Calculated properties

[r2SCAN-L] orthorhombic Br₂IZr (Cmcm), S substitutional on Br, on 1 of 16 sublattice sites: N(E) within ~0.4 eV of E_F = 0.234 states/eV per atom
[DFT-PBEsol] orthorhombic AuGa₂PdSr (Cmme): N(E) within ~0.4 eV of E_F = 0.501 states/eV per atom
[DFT-HSE06] monoclinic C₃Ge₇Si₂ (Cm), neutral Ge vacancy (site 1 of 7), 36-atom supercell: N(E) within ~0.4 eV of E_F = 0.046 states/eV per atom
[SOGGA] Co3Sn2 (R-3m), neutral Co-on-Sn antisite (6-fold site), 30-atom cell: N(E) within ~0.4 eV of E_F = 1.402 states/eV per atom, DOS spin polarization near E_F = -55.00 %, net μ_spin per cell = 19.22 μ_B, largest single-site spin moment (m_max) = 1.865 μ_B
[r2SCAN+SOC] monoclinic GaGeSnY₂ (P2₁/m): N(E) within ~0.4 eV of E_F = 0.471 states/eV per atom
[DFT-HSE06] Ti4RuNi3 (P4/mmm), Co substituting for Ru, 1 in 4: N(E) within ~0.4 eV of E_F = 0.695 states/eV per atom
[DFT-PBEsol] Ba3CuIn (C2/m), neutral Ba vacancy (4-fold site), 30-atom cell (remark: doubtful: a reported test of magnetic order or of stability may not show what is said of it): N(E) within ~0.4 eV of E_F = 0.993 states/eV per atom
[DFT-HSE06] monoclinic Sc₄Zr (C2/m): N(E) within ~0.4 eV of E_F = 1.131 states/eV per atom
[DFT-r2SCAN] YHf2N3 (C2/m): N(E) within ~0.4 eV of E_F = 0.239 states/eV per atom
[DFT-PBEsol] tetragonal AuRuZn₂ (P4/mmm): N(E) within ~0.4 eV of E_F = 0.419 states/eV per atom
[PBEsol+SOC] trigonal CaTe₃Y₂ (P-3m1): N(E) within ~0.4 eV of E_F = 0.409 states/eV per atom
[r2SCAN+rVV10] cubic CoIrZnZr (F-43m) (remark: doubtful: a missing or small moment may come from starting with too little spin, or none): N(E) within ~0.4 eV of E_F = 0.338 states/eV per atom
[DFT-HSE06] monoclinic MoO₅V (Cm) (remark: doubtful: the k-points may have missed a band edge, or a crossing of bands): N(E) within ~0.4 eV of E_F = 0.117 states/eV per atom
[v2-sregTM] cubic AuIn₂ (Fm-3m), Sb substitutional on In, on 1 of 16 sublattice sites: N(E) within ~0.4 eV of E_F = 0.342 states/eV per atom
[r2SCAN+SOC] tetragonal La₂Sb₂Y (P4/mbm), Ga substitutional on Sb, on 1 of 16 sublattice sites: N(E) within ~0.4 eV of E_F = 0.787 states/eV per atom
[r2SCAN+D4] Sr3Zn3Al (P-1), neutral Sr vacancy (15-fold site), 28-atom cell: N(E) within ~0.4 eV of E_F = 0.629 states/eV per atom
[DFT-PBEsol] monoclinic AsOY (Cm), S substitutional on O, on 1 of 10 sublattice sites: N(E) within ~0.4 eV of E_F = 0.162 states/eV per atom
[DFT-HSE06] Zr2PtNiGe4 (Pm), Ga substituting for Ge (next to 2 Ni and 1 Pt), 1 in 16: N(E) within ~0.4 eV of E_F = 0.289 states/eV per atom
[DFT-PBEsol] trigonal IrLa₆Te₂ (P31m): N(E) within ~0.4 eV of E_F = 0.994 states/eV per atom
[DFT-r2SCAN] monoclinic Ag₈Ga₄Sr (C2/m): N(E) within ~0.4 eV of E_F = 0.290 states/eV per atom
[LAK] hexagonal Si₂Y, As substitutional on Si, 12.5% As doping: N(E) within ~0.4 eV of E_F = 0.451 states/eV per atom
[DFT-HSE06] triclinic Al₃Ru₅Ta₂ (P-1), Hg substitutional on Al (site 1 of 2), on 1 of 9 sublattice sites: N(E) within ~0.4 eV of E_F = 0.310 states/eV per atom
[DFT-r2SCAN] tetragonal Au₈Ti (I4/mmm): N(E) within ~0.4 eV of E_F = 0.651 states/eV per atom
[DFT-r2SCAN] monoclinic ordered LaP₀.₈Sb₀.₂ (C2/m): N(E) within ~0.4 eV of E_F = 0.152 states/eV per atom
[DFT-r2SCAN] Sc4B7C (Cmmm), close pair: N(E) within ~0.4 eV of E_F = 0.258 states/eV per atom
[DFT-r2SCAN] monoclinic GaIn₅Y₆ (C2/m): N(E) within ~0.4 eV of E_F = 0.525 states/eV per atom
[DFT-PBEsol] trigonal InNb₆S₈ (P3), Se substitutional on S (site 4 of 4), 6.25% Se doping: N(E) within ~0.4 eV of E_F = 0.338 states/eV per atom
[DFT-r2SCAN] orthorhombic As₄CoNi₃Y₂ (C222): N(E) within ~0.4 eV of E_F = 0.331 states/eV per atom, DOS spin polarization near E_F = 4.84 %, largest single-site spin moment (m_max) = 1.394 μ_B
[vdW-DF2] 6R-Se₂Ta, Si substitutional on Se (site 3 of 4), on 1 of 16 sublattice sites: N(E) within ~0.4 eV of E_F = 0.495 states/eV per atom
[SG4] trigonal Hf₃N₂Sc (P-3m1): N(E) within ~0.4 eV of E_F = 0.716 states/eV per atom
[DFT-r2SCAN] tetragonal FeIr₂Nb (P4/mmm), neutral Fe on the Ir site, 32-atom supercell: N(E) within ~0.4 eV of E_F = 0.636 states/eV per atom, DOS spin polarization near E_F = -36.59 %, net μ_spin per cell = 22.18 μ_B, largest single-site spin moment (m_max) = 2.843 μ_B
[DFT (LDA)] trigonal AlNiYb (P31m) (remark: doubtful: it relaxed to a cell whose proportions differ from the given one's by over 8%): N(E) within ~0.4 eV of E_F = 2.890 states/eV per atom